## LiCd2GaTe4 [No. 82]
MACE-MPA-0 (machine-learned potential) results
lowest zone-centre optic mode frequency (negative when imaginary): 42.10 cm⁻¹

## L10 TiAl, +1.5% strain applied along the [110] axis
EAM (force field) results
lowest zone-centre optic mode frequency (negative when imaginary): 150.4 cm⁻¹

## SnGe14Si [P3m1]
PET-OMat-S (machine-learned potential) results
lowest zone-centre optic mode frequency (negative when imaginary): 28.98 cm⁻¹

## C6N6O3 [No. 14], at 4 GPa
r2SCAN+D3(BJ) results
lowest zone-centre optic mode frequency (negative when imaginary): 25.98 cm⁻¹

## SbO2IF8 [No. 14]
r2SCAN+D3(BJ) results
lowest zone-centre optic mode frequency (negative when imaginary): 34.98 cm⁻¹

## Pd4Cu3Pb [No. 139]
PET-MAD-S 1.6 (machine-learned potential) results
lowest zone-centre optic mode frequency (negative when imaginary): 89.00 cm⁻¹

## Bi2O2ClBr, isolated sheet, strained -2% along both in-plane axes
LDA results
lowest zone-centre optic mode frequency (negative when imaginary): 72.99 cm⁻¹

## Ag3In2Sn3 [No. 166]
HSE06 results
remark: doubtful: it relaxed to a cell whose proportions differ from the given one's by over 8%
lowest zone-centre optic mode frequency (negative when imaginary): -32.92 cm⁻¹